DFT results

With LDA, we obtain for antipolar orthorhombic (Pbca) ZrO2 with Ge on 12.5% of the cation sites, with the dopants filling adjacent cation planes in turn, normal to the polar phase's c axis (relaxed lattice, Zr28Ge4O64 simulation cell) (remark: not checked against measurements) a calculated electronic band gap (counting any defect levels) of 3.28 eV.

With r²SCAN, we obtain for Ca-Hf co-doped wurtzite AlN with 16.7% Ca and 16.7% Hf on the cation sites ((0001)-oriented film at -3% biaxial strain, single Al32Ca8Hf8N48 special quasirandom structure) (remark: the same calculation in HSE06 missed its lab check) a calculated electronic band gap (counting any defect levels) of 2.19 eV.

With HSE06 on r2SCAN+rVV10 geometries, we obtain for Sc-doped wurtzite GaN (16.7% of cations replaced), dopants in full columns along [0001] (Ga40Sc8N48 cell relaxed to zero stress, spatially uniform P reversal passing through the layered hexagonal configuration) a calculated electronic band gap (at the transition state) of 2.78 eV.

Calculations on Ca-substituted Pbca HfO2 (antipolar orthorhombic), Ca/(all cations) = 3.12%, compensating O vacancy site fraction = 1.56% (lattice-matched to the polar phase's (001) plane under +3% biaxial strain, own minimum-energy orientation, cation disorder from a single Hf31CaO63 SQS) with HSE06 on r2SCAN+rVV10 geometries (remark: not checked against measurements) yield a calculated electronic band gap (counting any defect levels) of 5.78 eV.

With HSE06 on r2SCAN+rVV10 geometries, we obtain for Mg/O co-substituted wurtzite AlN (2.08% of cation sites Mg, 2.08% of anion sites O) (0 GPa, one Al47MgN47O quasirandom supercell, lowest of the unconstrained ferroelectric switching paths found, 48 formula units) a calculated electronic band gap (at the transition state) of 4.84 eV.

Calculations on Ge-doped rocksalt Al0.67Sc0.33N with Ge on 12.5% of cation sites and charge-compensating cation vacancies on 4.17% (fully relaxed, single Al24Sc16Ge6N48 SQS) with HSE06 on r2SCAN+rVV10 geometries (remark: this method missed its lab check) yield a calculated electronic band gap (counting any defect levels) of 2.62 eV.

With LDA, we obtain for Sn-doped tetragonal Hf0.5Zr0.5O2 (P42/nmc) with 12.5% of the cation sites substituted (fully relaxed, single Hf14Zr14Sn4O64 SQS) (remark: not checked against measurements) a calculated electronic band gap (counting any defect levels) of 3.78 eV.

Calculations on orthorhombic Pca2₁ HfO2 ((011) thin film, -3% epitaxial strain, lowest unconstrained path found for ferroelectric switching of 32 f.u.) with HSE06 on r2SCAN+rVV10 geometries yield a calculated electronic band gap (at the transition state) of 6.13 eV.

Calculations on a perovskite cell of 8 CaTiO3 units with co-substitution of 1 Ti by Nb and 1 O by N (relaxed to zero stress, lowest-energy configuration sampled, SG P1) with HSE06 on r2SCAN+rVV10 geometries (remark: not checked against measurements) yield a calculated electronic band gap of 3.50 eV.

Calculations on a 5-layer stack of H-MoTe2 in AbA CaC AbA CaC AbA stacking (sites lettered from the bottom, anions in capitals) with rev-vdW-DF2 (remark: not checked against measurements) yield a calculated electronic band gap of 0.82 eV.

Calculations on wurtzite AlN with Be on 12.5% of the cation sites and Sn on 12.5% of the cation sites (stress-free, one quasi-random Al36Be6Sn6N48 cell) with HSE (remark: this method missed its lab check) yield a calculated electronic band gap (counting any defect levels) of 3.45 eV.

Calculations on Li-Ta co-doped wurtzite GaN with 12.5% Li and 12.5% Ta on the cation sites (fully relaxed, single Ga36Li6Ta6N48 SQS) with HSE (remark: this method missed its lab check) yield a calculated electronic band gap (counting any defect levels) of 1.61 eV.

Calculations on a bilayer of PtSSe (S-Pt-Se from the bottom) on H-MoTe2 in AbA BcA stacking (sites lettered from the bottom, anions in capitals, strained to a common lattice) with LDA (remark: not checked against measurements) yield a calculated electronic band gap of 0.49 eV.

With HSE06 on r2SCAN+rVV10 geometries, we obtain for monoclinic (P21/c) ZrO2 with Y on 6.25% of the cation sites and compensating vacancies on 1.56% of the O sites (clamped to the polar phase's (001) plane at -1% biaxial strain, in its own lowest orientation, one quasi-random Zr30Y2O63 cell) (remark: not checked against measurements) a calculated electronic band gap (counting any defect levels) of 5.19 eV.

Calculations on Ta,N-codoped t-Hf0.5Zr0.5O2 (P42/nmc) with 6.25% Ta on the cation sublattice and 3.12% N on the anion sublattice (fully relaxed, single Hf15Zr15Ta2O62N2 SQS) with r²SCAN (remark: not checked against measurements; the tetragonal cell has distorted in this method) yield a calculated electronic band gap (counting any defect levels) of 4.28 eV.

With HSE06 on r2SCAN+rVV10 geometries, we obtain for the perovskite phase of SrTiO3 ((001) film at +0.5% biaxial strain, space group Ima2) (remark: not checked against measurements; its symmetry isn't settled) a calculated electronic band gap of 3.55 eV.

Calculations on antipolar orthorhombic (Pbca) HfO2 with Gd on 3.12% of the cation sites, Sc on 3.12% of the cation sites and compensating vacancies on 1.56% of the O sites (stress-free, one quasi-random Hf30GdScO63 cell) with GGA-PBEsol (remark: not checked against measurements; 4f levels left out) yield a calculated electronic band gap (counting any defect levels) of 3.88 eV.

With HSE06 on r2SCAN+rVV10 geometries, we obtain for La-doped monoclinic HfO2 (P21/c) with La on 6.25% of cation sites and charge-compensating vacancies on 1.56% of O sites (lattice-matched to the polar phase's (001) plane under +2% biaxial strain, own minimum-energy orientation, cation disorder from a single Hf30La2O63 SQS) (remark: not checked against measurements) a calculated electronic band gap (counting any defect levels) of 5.07 eV.

With LDA, we obtain for polar orthorhombic (Pca21) ZrO2 with Nb on 6.25% of the cation sites and N on 3.12% of the anion sites (stress-free, one quasi-random Zr30Nb2O62N2 cell) (remark: not checked against measurements) a calculated electronic band gap (counting any defect levels) of 3.11 eV.

Calculations on Zn-doped monoclinic ZrO2 (P21/c) with Zn on 6.25% of cation sites and charge-compensating vacancies on 3.12% of O sites (fully relaxed, single Zr30Zn2O62 SQS) with r2SCAN+rVV10 (remark: not checked against measurements) yield a calculated electronic band gap (counting any defect levels) of 3.84 eV.

With HSE06 on r2SCAN+rVV10 geometries, we obtain for monolayer SnS in the SnS-type structure (under +4% uniaxial strain along the zigzag direction, armchair lattice constant fixed, relaxed from a polar initial structure) (remark: not checked against measurements) a calculated electronic band gap of 2.30 eV.

With LDA, we obtain for perovskite-phase SrTiO3 with Ba occupying 1 of the Sr sites in 4 formula units ((001) film clamped to the lattice of LaNiO3, space group Cmm2) (remark: not checked against measurements; for one orientation of the dopants) a calculated electronic band gap of 2.13 eV.

With HSE06 on r2SCAN+rVV10 geometries, we obtain for zb-AlN:Er with Er on 25% of cation sites (fully relaxed, single Al36Er12N48 SQS) (remark: this method missed its lab check; 4f levels left out) a calculated electronic band gap (counting any defect levels) of 3.98 eV.

With HSE06 on r2SCAN+rVV10 geometries, we obtain for Gd-substituted GaN in the layered hexagonal phase, kept flat, with Gd at 25% cation-site occupancy (fully relaxed, single Ga36Gd12N48 SQS) (remark: this method missed its lab check; 4f levels left out) a calculated electronic band gap (counting any defect levels) of 2.10 eV.